First-principles data

Compound, Symmetry, measured, Method, Remark, net magnetization [μ_B/atom]
Sn₂Sc₆O, P3̄m1, -, DFT (r2SCAN), the magnetic order is undecided, 0.54
TiCa₂O₄, P4₁22, -, DFT (r2SCAN), -, 0.00
Pd₄Se, P4̄2₁c, -, DFT (r2SCAN), -, 0.00
LiTl3Mo2O8, P63mc, -, DFT (r2SCAN), -, 0.00
Sc₂TeSe₂, Immm, -, hybrid DFT (HSE06), -, 0.00
PtTi₂N, Cmcm, -, DFT (r2SCAN), -, 0.00
Nb₂NiMg₂O₈, C2/c, -, r²SCAN+U, the magnetic order is undecided, 0.15
LaRbO₂, R3̄m, -, DFT (r2SCAN), -, 0.00
CuRh₆Ti₅, Immm, -, DFT (r2SCAN), -, 0.00
MgSr₂Li₄Si₂N₆, C2/m, -, DFT (r2SCAN), -, 0.00
cementite (Fe₃C), -, "saturation moment per atom = 1.2 μB (cementite, 291 K, average per Fe atom at 18 C)", DFT (r2SCAN), -, 1.75
PdLaSiH, P4/nmm, -, DFT (r2SCAN), -, 0.00